{"compound": "CuGe2N3", "space_group": "Cmc2_1", "system": "(001) in-plane biaxial strain of -1.6%", "method": "DFT-PBEsol", "density of states within about 0.4 eV of the Fermi level [states/eV per atom]": 0.038}